DFT results

With DFT (PBEsol), we obtain for NbPdSi (#62) (under uniaxial strain of +2% in the [100] direction) a volume of 14.9 A^3/atom.
With PET-OMat-S (machine-learned potential), we obtain for Rb4PtAs2 (#166) a heat of formation of -0.39 eV/atom.
With TPSSh, we obtain for Sc2GeSe4 (#2) (remark: doubtful: it includes the strain energy of another functional's geometry) a configurational energy (C2/m ordering taken as zero) of 13.86 meV per atom.
With DFT (r2SCAN), we obtain for LaAuTiO4 (P4/nmm) (at 9 GPa) a volume of 12.7 A^3/atom.
Calculations on NaHgSe (#12) (under uniaxial strain of -1% in the [001] direction) with hybrid DFT (HSE06) yield a calculated E_gap of 1.88 eV.
Calculations on Nb2Ti4Ta3 (#164) with DFT (PBEsol) yield a heat of formation of 0.07 eV/atom.
Calculations on Sr3Ni (#182) with DFT (PBEsol) yield a heat of formation of 0.01 eV/atom.
With r²SCAN+rVV10, we obtain for MnSnS4 (#10) (magnetic ordering: ferromagnetic) a net magnetic moment μ of 0.50 μ_B/atom.
Calculations on LuHfN2 (#166) with DFT (r2SCAN) yield a heat of formation of -2.09 eV/atom.
Calculations on HfZrTaO6 (I4mm) with DFT (r2SCAN) yield a volume of 10.6 A^3/atom.
With MACE-MPA-0 (machine-learned potential), we obtain for PtNi2CuCo4 (#99) an elastic stiffness c44 of 133.8 GPa, a VRH Poisson's ratio of 0.281, a longitudinal wave velocity of the polycrystalline aggregate of 5.576 km/s, a transverse elastic wave velocity in the polycrystal of 3.079 km/s and a ΘD (elastic) of 448.3 K.
Calculations on Ba2Pt4GeSb3 (P-4m2) with vdW-DF-cx (remark: doubtful: it includes the strain energy of another functional's geometry) yield a heat of formation of -0.80 eV/atom.
With DFT (PBEsol), we obtain for InGaB2N4 (P1) a volume of 9.2 A^3/atom.
With hybrid DFT (HSE06), we obtain for Ta3Ru (#123) a mean density of states in a window of roughly ±0.2 eV centred on EF of 0.267 states/eV per atom and an avg. Fermi velocity vF of 8.187 10⁵ m/s.
Calculations on Mn2C (#58) with WC yield a net magnetic moment μ of 0.92 μ_B/atom.
Calculations on RuMn2Al3 (#123) with DFT (LDA) (remark: doubtful: it includes the strain energy of another functional's geometry) yield a heat of formation of -0.33 eV/atom.